Computed values

1. HfSe6Ti2, neutral hafnium vacancy in a sheet, supercell of 36 atoms: DFT-PBEsol electron work function 5.91 eV
2. SnSi5C6 (P3m1), neutral Sn vacancy, 48-atom cell: DFT-PBEsol (remark: doubtful: the moment doesn't fit the electron count, so bands are partly filled on this k-mesh) calculated occupied-unoccupied gap 0.000 eV
3. AlCZr2 MAX phase, phosphorus at the carbon position, 1 out of 8: MACE-MPA-0 (machine-learned potential) substitution energy E_sub 0.21 eV
4. AgInSn(010) surface (Cm), 4.3 Å thick layer: DFT-PBEsol electron work function 4.00 eV
5. BaCuP(11-20) surface (P6_3/mmc), 6.1 Å thick layer: DFT-PBE ionization potential 2.77 eV
6. B4LuTi (Immm): DFT (LDA) (remark: doubtful: it includes the strain energy of another functional's geometry) ΔH_mix relative to LuB2 (P6/mmm) and TiB2 (P6/mmm) 64.48 meV/atom
7. C2HfN3Zr4 (Cm), neutral zirconium vacancy (site 2 of 4), supercell of 30 atoms: DFT-PBE DOS within ~0.4 eV of E_F 0.213 states/eV per atom
8. ordered Mg0.375Zn0.625Te (Pmm2), neutral zinc vacancy (site 1 of 3), supercell of 32 atoms: DFT-PBEsol (remark: doubtful) total magnetic moment per cell 0.405 μ_B, largest local spin magnetic moment μ_spin 0.046 μ_B
9. ordered HgS0.8Se0.2 (I-4m2): MACE-MPA-0+D3(BJ) (machine-learned potential) cell volume per atom 26.8 Å³ per atom
10. ordered Sn0.5Ge0.5O2, (010) film, thickness t ≈ 7 Å (ordered-cell indices), S substitution at the outermost O sites: AM05 DOS within ~0.2 eV of E_F 0.181 states/eV per atom
11. TiSi (titanium monosilicide), (100) film, thickness ~7 Å, Zr replacing the outermost Ti atoms: DFT (LDA) DOS within ~0.2 eV of E_F 0.535 states/eV per atom
12. TlBiS2 (thallium bismuth sulfide) (R-3m), (11-20) surface, 4.1 Å thick layer: rSCAN CBM depth below vacuum 3.06 eV
13. ordered TaW0.5Mo1.5(010) surface (Amm2), 9.2 Å thick layer: DFT-PBE mean nearest-neighbour distance 2.730 Å, slab thickness between the outermost nuclei 6.986 Å, shortest interatomic distance 2.696 Å
14. Mo2W(001) surface (Fmmm), 20.2 Å thick layer: EAM (force field) E_surf 2.06 J m-2
15. MoSSe (P-3m1), sheet, layer count 1: PBE+D3(BJ) cleavage energy 0.50 J m-2
16. S2SeZn3(010) surface (Cc), 11.4 Å thick layer: DFT (LDA) mean nearest-neighbour distance 2.276 Å, slab thickness between the outermost nuclei 9.906 Å, shortest interatomic distance 2.218 Å
17. ordered ZrS1.5Se0.5 (P3m1), antimony at the sulfur position (site 1 of 3), 1 out of 12: PET-OMat-S+D3(BJ) (machine-learned potential) substitution energy E_sub 3.00 eV
18. orthorhombic PtSi (Pnma), (001) surface, 11.8 Å film: SevenNet-0 (machine-learned potential) E_surf 0.85 J m-2
19. BiSb5Te9 (Cm), sheet, layer count 1: r2SCAN+D3(BJ) mean nearest-neighbour distance 3.025 Å, geometric thickness (center to center of the outermost atoms) 7.463 Å, cell parameter a 4.276 Å, b lattice parameter 22.26 Å
20. BaMg2Si3Zn2 (P-4m2): DFT-PBE DOS within ~0.4 eV of E_F 0.159 states/eV per atom
21. ordered Si1.5Ge0.5C (C222_1): DFT-PBE calculated band gap 0.27 eV
22. Ge3SiTi2V2 (Fmm2): PET-OMat-S (machine-learned potential) Voigt–Reuss–Hill shear modulus 58.83 GPa, Hill-averaged Young's modulus 153.9 GPa, maximum zone-centre phonon frequency ω_max of the modelled cell 368.9 cm⁻¹, ΔH_mix relative to TiVGe2 (Pmm2) and TiVSi2 (Pmm2) 9.098 meV/atom, ν (Hill average) 0.308, speed of sound (longitudinal, polycrystalline) 5.897 km s⁻¹
23. 6R-lead(II) iodide (R-3m), sheet, thickness of 2 layers: PET-OMAD-S+D3(BJ) (machine-learned potential) cleavage energy 0.35 J m-2
24. LaSbTe(100) surface (P4/nmm), 6.5 Å thick layer: DFT (r2SCAN) (remark: doubtful: it includes the strain energy of another functional's geometry) E_surf 0.94 J m-2